compound, space group, case, functional, remark, result
"Bi-doped Si3Ge (P-4m2, 2.08% of Si sites substituted, 7.5×10²⁰ cm⁻³)", -, "ordered alloy, periodic array of neutral dopants, site beside 2 Si and 2 Ge, at the undoped r2SCAN lattice, site symmetry mm2, no spin-orbit coupling", LAK on r²SCAN geometries, "the same calculation in HSE06 missed its lab check; another form is close in energy, and other methods may prefer it", optical effective mass along c (undoped host with as many electrons in rigid bands) 0.439 m_e; optical effective mass perpendicular to c (undoped host with as many electrons in rigid bands) 0.465 m_e
gas-phase GeF2Br2 fragmenting into GeF2Br and atomic bromine, -, -, r²SCAN-D4//ωB97X-D3(BJ), not checked against measurements, bond dissociation energy at 0 K 3.23 eV
"fluorinated wurtzite ZnO(10-10), with 11.9 F per nm²", -, "surface F atom (bonded to Hf of the adsorbate; level with the adsorbate-free surface's top heavy atom) beside reacted HfCl4 (split into Cl3Hf (on F, O and Zn) and Cl (on Zn)), coverage = 0.75/nm2", r²SCAN ΔSCF on r²SCAN+rVV10 geometries, "its lab check passed, but had no case like this; the surface is metastable, as it has a lower form; other products may be lower", "core-level F 1s binding energy (from the vacuum level of the adsorbate-free surface, calibrated to one measured line) 691.66 eV"
"Zn–Pt pair (neutral atoms, isolated)", -, "lowest electronic state found, relative to the separated-atom limit", scalar-relativistic r²SCAN, "not checked against measurements; lacks spin-orbit coupling, which matters here", interaction energy (1 Å apart) 174.5 eV; interaction energy (1.1 Å apart) 109.3 eV; interaction energy (1.2 Å apart) 68.63 eV; interaction energy (1.3 Å apart) 42.83 eV; interaction energy (1.4 Å apart) 26.26 eV; interaction energy (1.5 Å apart) 15.57 eV
amorphous Al2O3 surface with an OH density of 7.2 nm⁻², -, "tricarbonyl(trimethylenemethane)ruthenium adsorbed on a full inhibitor layer of bis(dimethylamino)dimethylsilane (bound by SiMe2(NMe2)2 + H* → SiC4H12N* + C2H7N; 1.8 per nm²), less one molecule per cell,, 1.11 nm² of surface per supercell", rev-vdW-DF2//r²SCAN+rVV10, not checked against measurements; one patch of a glass that a learned potential made; the slab has a lower form, molecular adsorption energy (negative if bound) -0.68 eV
"In-Ga-O in the amorphous phase, cation composition In:Ga = 1:5", -, -, DD-RSH-CAM (Thomas-Fermi range), "a learned potential made the glass; this method's gaps are too wide, to judge by measurements; larger cells give narrower gaps", calculated gap with tail states 5.06 eV
Zr2InN MAX phase, -, r2SCAN-relaxed structure, LAK, -, "product ρλ of resistivity and mean free path (constant mean free path, along a) 17.7 ×10⁻¹⁶ Ω m²; product ρλ of resistivity and mean free path (constant mean free path, along c) 16.4 ×10⁻¹⁶ Ω m²; product ρλ of resistivity and mean free path (constant mean free path, from the conductivity's mean over directions) 17.3 ×10⁻¹⁶ Ω m²"
Cd on In's site in free-standing monolayer InSe, -, -, rev-vdW-DF2, not checked against measurements, formation energy when neutral (from hcp Cd and solid In) 0.89 eV
surface reaction MoF6_ads + Si_ads → MoF5_ads + SiF_ads on Si-terminated tetragonal MoSi2(112), -, -, optB88-vdW//rev-vdW-DF2, "the same calculation in rev-vdW-DF2 missed its lab check; the surface itself rearranges; a lower path, on which other bonds change too, may exist; only an estimate, as no saddle converged", activation barrier from the separately adsorbed reactants 2.43 eV
"bare WC(0001), ending in W", -, "etch step CH3F(g) → CH2 (on 3 W) + F (on 1 W) + H (on 3 W) (CH3F breaking its C-F bond), periodic surface cell, 0.88 nm² in area", transition-state theory on rev-vdW-DF2//r²SCAN+rVV10, not checked against measurements; the saddle may be that of another motion, "log10 of the rate of crossing the barrier in s⁻¹ (from the gas at 1 Torr, per free site, 25 °C) -3.7; log10 of the rate of crossing the barrier in s⁻¹ (from the gas at 1 Torr, per free site, 250 °C) -1.3; log10 of the rate of crossing the barrier in s⁻¹ (from the gas at 1 Torr, per free site, 600 °C) 0.2; log10 of the rate constant of crossing the barrier in s⁻¹ (from the adsorbed state, 25 °C) 1.4; log10 of the rate constant of crossing the barrier in s⁻¹ (from the adsorbed state, 250 °C) 5.9; log10 of the rate constant of crossing the barrier in s⁻¹ (from the adsorbed state, 600 °C) 8.4"
electron-induced heterolytic dissociation Co(CO)4 → Co(CO)3⁻ + CO⁺ in the gas phase, -, -, B2GP-PLYP-D3(BJ)//ωB97X-D3(BJ), not checked against measurements; the double hybrid and the other functionals disagree; spin-contaminated, thermochemical threshold energy at 0 K 10.80 eV
"SiMe2Cl2 adsorbed on hydroxylated monoclinic ZrO2(-111), with 4.5 bridging OH per nm²", -, "coverage 0.75 per nm², reacted: split into SiC2H6Cl (on O) and Cl (on Zr), 1 Si-Cl bond opened", ωB97M-V//r²SCAN+rVV10, not checked against measurements; other products may be lower, reactive adsorption energy from the gas (negative if exothermic) -2.13 eV
gas-phase reaction Ru(EtCp)Me(CO)2 + H2 → Ru(EtCp)H(CO)2 + CH4, -, -, transition-state theory on PBE0-D3(BJ), not checked against measurements; oxidative addition wasn't searched, log10 of the rate per molecule in s⁻¹ under 100 Pa of the co-reactant (200 °C) -15.9; log10 of the rate per molecule in s⁻¹ under 100 Pa of the co-reactant (300 °C) -12.3; log10 of the rate per molecule in s⁻¹ under 100 Pa of the co-reactant (400 °C) -9.8
nickel monosilicide, No. 62, "randomly distributed B_Si substitutional defects, defect-to-lattice-site ratio 3.1:100, corresponding to 6% of the silicon positions", DFT-PBEsol, -, density of states at the Fermi level 0.27 states/(eV atom)
a-InGaZnO4 cooled at a rate of 3 × 10¹² K/s, -, "O atom (bonded to 1 In, 1 Ga and 1 Zn; 3.84 Å from the defect) at interstitial H (charge +1; as a hydroxyl; nearest metals In at 2.5 Å, In at 2.7 Å, In at 2.7 Å, Zn at 2.7 Å and Ga at 2.7 Å)", DFT-r2SCAN, such values missed their lab check; a learned potential made the glass, quadrupole coupling C_Q of ¹⁷O 5.30 MHz; field-gradient asymmetry η 0.09
amorphous-phase ZrF4, -, "reaction Zr* + F* + Hhfac(g) → Zr(hfac)* + HF(g) at a top Zr atom (originally bonded to 6 F), periodic surface cell, 1.39 nm² in area", RPBE//r²SCAN+rVV10, not checked against measurements; one site of one small amorphous model, reaction energy of the ligand's uptake 0.64 eV
reaction Cu(dmap)2* → Cu(CH3N(CH3)CH2C(CH3)O)(dmap)* + H* on Al-terminated θ-CuAl2(001) precovered with 5.5 CH3 per nm², -, "1.83 nm² cell, dmap: 1-dimethylamino-2-propoxide", rev-vdW-DF2, "this method missed its lab check on clean surfaces' barriers; the surface itself rearranges; the layer rearranges into a higher form than its reference, and a lower one may exist", activation barrier from the adsorbed reactant 1.92 eV; energy of the transition state relative to the gas-phase reactant -1.71 eV
gas-phase reaction dmbd → CH3C(CH2)CCH2 + CH3, -, "dmbd: 2,3-dimethylbutadiene", CCSD(T)//PBE0-D3(BJ), -, reaction enthalpy at 298 K 386.1 kJ/mol
Ta(NH)Cl3(ads) → TaCl3(ads) + NH(ads) on ε-TaN(10-11) (N termination), -, -, rev-vdW-DF2, "this method missed its lab check; the saddle has no imaginary mode on a rigid slab; the barrier may be too low, as DFT didn't follow the whole path", activation barrier from the adsorbed reactant 0.63 eV
amorphous In-Zn oxide (In:Zn = 2:1), -, "H atom (neighbours In at 1.85 Å (which has 4 O), In at 1.97 Å (3 O); nearest O at 2.43 and 2.56 Å) at an O vacancy holding one H (charge -1; as H on metal; the missing O was bonded to 3 In; nearest metals In at 1.5 Å, In at 2.1 Å, In at 2.4 Å, Zn at 2.4 Å and In at 3.6 Å)", DFT-r2SCAN, "such values missed their lab check, which had only other elements; a learned potential made the glass; it may ionize in a larger cell; metals trap two of the electrons, and in HSE06 such forms are almost never as stable as charge +1; includes a lasting rearrangement of the glass", quadrupole coupling C_Q of ²H 0.053 MHz; field-gradient asymmetry η 0.31
Au2Be, I4/mmm, "(100) top surface, current in that plane and perpendicular to [010], single crystal with fully diffuse surfaces", r²SCAN + a Boltzmann size-effect model, not checked against measurements; its bulk resistivity comes from a calculation that missed its lab check, square-wire resistivity at 295 K (5 nm wide) 23.6 μΩ cm; square-wire resistivity at 295 K (10 nm wide) 15.7 μΩ cm; square-wire resistivity at 295 K (20 nm wide) 11.8 μΩ cm
As dangling bond (back-bonded to two Ga and one Al) near the Al2O3/As-terminated GaAs(001) interface, -, "1.0 Å into the GaAs from interface 2, the lower As-terminated (001) face of GaAs against Al2O3, total charge 0, reaction: As• + H2O → As-OH + H", HISS, "one path at one site in one model; the released atom ends up bonded, not free; an end point may not be fully relaxed; the end is hardly a minimum; more than one step, with one saddle converged; the products have a lower arrangement; not checked against measurements", reverse barrier 0.05 eV
3-atom W cluster on the Cu(100) surface, -, "most stable cluster geometry obtained, surface reaction not included", DFT-PBEsol, the same calculation in r2SCAN+rVV10 missed its lab check, binding energy per atom against isolated adatoms (positive if bound) 2.26 eV; energy to detach one atom as an isolated adatom 3.21 eV; energy per atom relative to the bulk metal 2.73 eV; binding energy per atom against free atoms (positive if bound) 6.41 eV
L12 scandium trialuminide, -, substitutional Y impurity at the Sc site (YSc), RPBE, not checked against measurements, isotropic principal value of the elastic dipole (positive if it expands the crystal) 4.2 eV
"K–Co pair (neutral atoms, isolated)", -, "lowest electronic state found, relative to the separated-atom limit", scalar-relativistic Hartree-Fock, not checked against measurements, interaction energy (1.1 Å apart) 48.34 eV; interaction energy (1.2 Å apart) 34.01 eV; interaction energy (1.3 Å apart) 23.78 eV; interaction energy (1.4 Å apart) 17.13 eV; interaction energy (1.5 Å apart) 12.63 eV; interaction energy (1.6 Å apart) 9.495 eV
reaction Ir(cyclo[CCHCHCHCH])(CO)2* → Ir(CO)2* + cyclo[CCHCHCHCH]* on Si-terminated IrSi(011) (axes b < a < c), -, -, harmonic transition-state theory on optB88-vdW//rev-vdW-DF2, the same calculation in rev-vdW-DF2 missed its lab check on barriers, "log10 of the forward rate constant in s⁻¹ (200 °C) 7.0; log10 of the forward rate constant in s⁻¹ (300 °C) 8.2; log10 of the forward rate constant in s⁻¹ (400 °C) 9.1; log10 of the backward rate constant in s⁻¹ (300 °C, per site at unit coverages) 5.1"
reaction Mo(CH2CHCH2)Cp(CO)2* → Mo(CH2CHCH)Cp(CO)2* + H* on Mo(110) precovered with 11.4 H per nm², -, slab area 1.75 × 10⁻¹⁴ cm² per cell, harmonic transition-state theory on optB88-vdW//rev-vdW-DF2, "the same calculation in rev-vdW-DF2 missed its lab check on clean surfaces' barriers; an adsorbed state may be short-lived; may be too fast, as any rise to the separated fragments isn't counted", log10 of the forward rate constant in s⁻¹ (200 °C) 9.4; log10 of the forward rate constant in s⁻¹ (300 °C) 10.0; log10 of the forward rate constant in s⁻¹ (400 °C) 10.5
"Ta–Pt pair (neutral atoms, isolated)", -, "lowest electronic state found, relative to the separated-atom limit", scalar-relativistic Hartree-Fock, "not checked against measurements; lacks spin-orbit coupling, which matters here", interaction energy (1.1 Å apart) 178.3 eV; interaction energy (1.2 Å apart) 110.0 eV; interaction energy (1.3 Å apart) 67.91 eV; interaction energy (1.4 Å apart) 41.83 eV; interaction energy (1.5 Å apart) 25.32 eV; interaction energy (1.6 Å apart) 14.99 eV
the gas-phase reaction Ge(NEt2)4 → Ge(NHEt)(NEt2)3 + C2H4, -, -, PBE0-D3(BJ), -, magnitude of the transition state's imaginary frequency 919 cm-1; C-H distance in the transition state (breaking bond) 1.732 Å; N-C distance in the transition state (breaking bond) 1.556 Å; N-H distance in the transition state (forming bond) 1.137 Å
CF3COOH → CF3 + HOCO (gas phase), -, parent molecule: trifluoroacetic acid, ωB97M-V//ωB97X-D3(BJ), not checked against measurements, bond dissociation energy at 0 K 3.93 eV
"In-Ga-Zn oxide (amorphous, 1:3:2 metal atomic ratio)", -, "O atom (bonded to 2 Ga and 1 Zn; to 1 In, 2 Ga and 1 Zn without the defect; 3.10 Å from the defect) at interstitial H (charge -1; as a hydroxyl; nearest metals Ga at 2.4 Å, Zn at 2.5 Å, In at 3.1 Å, Ga at 3.4 Å and Zn at 3.7 Å)", LAK on r²SCAN geometries, "such values missed their lab check; a learned potential made the glass; it may ionize in a larger cell; metals trap two of the electrons, and in HSE06 such forms are almost never as stable as charge +1", quadrupole coupling C_Q of ¹⁷O -5.31 MHz
hydroxylated bixbyite Y2O3(111) (3.1 bridging OH nm⁻²) after exchange of 3.1 OH nm⁻² for Cl, -, "reaction OH(surface) + HCl(g) → Cl(surface) + H2O(g), periodic surface cell, 1.94 nm² in area", (RPA+rSE)@PBEsol//r²SCAN+rVV10, not checked against measurements; rSE may overbind here, mean reaction energy (from zero up to this coverage) -0.64 eV